Relaxed structures from a DFT study of the reaction RuO4 → RuO3* + O* (opening one of the surface's Si-Si bonds, with one of its O inserted into a bond of the surface) on Si(100)-(2×1), with one Cl on each dimer atom

They can include metastable forms and reference structures, such as a clean host or a free molecule. Learned potentials proposed many of the starting structures, and made any amorphous part.

A slab (Cl8H16O4RuSi56, net moment 2 μB), relaxed in r2SCAN+rVV10 with the first 32 atoms held:
85
Lattice="10.8715 0 0 0 10.8715 0 0 0 27.5" pbc="T T F"
H 0.805 0.805 6.004
H 6.24 0.804 6
H 1.913 1.913 6.004
H 7.35 1.914 6
H 3.523 3.523 6.004
H 8.958 3.522 6
H 4.63 4.63 6.004
H 10.068 4.632 6
H 0.804 6.24 6
H 6.241 6.241 6.004
H 7.348 7.348 6.004
H 1.914 7.35 6
H 3.522 8.958 6
H 8.959 8.959 6.004
H 4.632 10.068 6
H 10.066 10.066 6.004
Si 0 0 6.927
Si 5.436 0 6.927
Si 2.718 2.718 6.927
Si 8.154 2.718 6.927
Si 0 5.436 6.927
Si 5.436 5.436 6.927
Si 2.718 8.154 6.927
Si 8.154 8.154 6.927
Si 4.077 1.359 8.286
Si 9.513 1.359 8.286
Si 1.359 4.077 8.286
Si 6.795 4.077 8.286
Si 4.077 6.795 8.286
Si 9.513 6.795 8.286
Si 1.359 9.513 8.286
Si 6.795 9.513 8.286
Si 8.131 0.023 9.627
Si 2.72 5.435 9.64
Si 8.165 5.415 9.639
Si 0.026 8.121 9.63
Si 5.411 8.182 9.632
Si 2.729 0.004 9.655
Si 5.443 2.702 9.656
Si 10.861 2.736 9.66
Si 6.778 6.796 10.914
Si 9.528 9.526 10.887
Si 1.388 1.397 10.993
Si 4.075 4.071 10.983
Si 1.372 6.766 11.037
Si 6.779 1.338 11.059
Si 9.49 4.069 11.069
Si 4.079 9.525 11.055
Si 8.16 8.168 12.182
Si 10.869 10.866 12.246
Si 5.423 5.467 12.284
Si 2.739 2.753 12.395
Si 0.014 5.415 12.433
Si 2.708 8.154 12.404
Si 8.128 2.679 12.456
Si 5.455 10.842 12.478
Si 9.583 6.989 13.585
Si 9.524 1.246 13.717
Si 6.895 4.287 13.665
Si 4.172 6.871 13.711
Si 6.919 9.427 13.693
Si 1.334 9.572 13.689
Si 4.048 1.354 13.793
Si 1.251 3.943 13.82
Si 2.197 0.454 14.939
Si 8.226 5.735 14.909
O 3.37 6.076 14.915
Si 10.428 8.707 14.904
Si 8.672 10.327 14.928
Si 0.427 2.064 14.956
O 5.959 3.872 15.016
Si 5.749 7.934 15.029
Si 4.842 2.758 15.482
Si 2.552 4.826 15.524
O 3.559 3.621 15.965
Cl 9.472 4.64 16.131
Ru 6.385 6.044 16.205
Cl 4.785 9.172 16.362
Cl 2.421 0.075 16.948
Cl 10.782 8.184 16.85
Cl 8.229 10.651 16.902
Cl 0.067 2.193 16.982
Cl 5.594 1.835 17.116
Cl 1.726 5.421 17.27
O 7.024 6.974 17.491

A slab (Cl8H16O4RuSi56, net moment 2 μB), relaxed in r2SCAN+rVV10 with the first 32 atoms held:
85
Lattice="10.8715 0 0 0 10.8715 0 0 0 27.5" pbc="T T F"
H 0.805 0.805 6.004
H 6.24 0.804 6
H 1.913 1.913 6.004
H 7.35 1.914 6
H 3.523 3.523 6.004
H 8.958 3.522 6
H 4.63 4.63 6.004
H 10.068 4.632 6
H 0.804 6.24 6
H 6.241 6.241 6.004
H 7.348 7.348 6.004
H 1.914 7.35 6
H 3.522 8.958 6
H 8.959 8.959 6.004
H 4.632 10.068 6
H 10.066 10.066 6.004
Si 0 0 6.927
Si 5.436 0 6.927
Si 2.718 2.718 6.927
Si 8.154 2.718 6.927
Si 0 5.436 6.927
Si 5.436 5.436 6.927
Si 2.718 8.154 6.927
Si 8.154 8.154 6.927
Si 4.077 1.359 8.286
Si 9.513 1.359 8.286
Si 1.359 4.077 8.286
Si 6.795 4.077 8.286
Si 4.077 6.795 8.286
Si 9.513 6.795 8.286
Si 1.359 9.513 8.286
Si 6.795 9.513 8.286
Si 2.73 0.012 9.631
Si 8.12 0.022 9.629
Si 0.012 2.73 9.631
Si 0.022 8.12 9.629
Si 5.434 2.717 9.659
Si 2.717 5.434 9.66
Si 8.16 5.421 9.651
Si 5.421 8.16 9.651
Si 9.504 9.503 10.882
Si 1.371 1.371 10.969
Si 4.069 4.069 11.022
Si 9.577 4.103 11.019
Si 6.735 6.735 10.984
Si 4.102 9.577 11.019
Si 6.779 1.365 11.053
Si 1.365 6.779 11.053
Si 8.139 8.14 12.184
Si 10.849 10.849 12.226
Si 8.236 2.707 12.328
Si 2.706 8.236 12.328
Si 2.709 2.709 12.373
Si 5.397 5.396 12.441
Si 5.434 0.023 12.493
Si 0.023 5.434 12.492
Si 9.532 1.268 13.671
Si 6.989 4.11 13.694
Si 9.465 6.922 13.653
Si 4.11 6.988 13.693
Si 1.268 9.532 13.672
Si 6.921 9.464 13.653
Si 3.931 1.313 13.839
Si 1.312 3.931 13.839
O 6.433 3.025 14.832
O 3.025 6.433 14.83
Si 10.366 8.663 14.909
Si 8.661 10.366 14.908
Si 2.088 0.4 14.962
Si 0.399 2.088 14.962
Si 8.053 5.701 15.017
Si 5.7 8.051 15.017
Si 4.945 2.74 15.387
Si 2.74 4.944 15.386
O 4.241 4.241 15.461
Ru 6.151 6.15 16.236
Cl 9.375 4.812 16.326
Cl 4.806 9.371 16.324
Cl 10.804 8.107 16.835
Cl 8.103 10.804 16.834
Cl 10.833 2.229 16.967
Cl 2.231 10.839 16.968
Cl 5.076 2.065 17.292
Cl 2.064 5.075 17.291
O 6.926 6.926 17.542
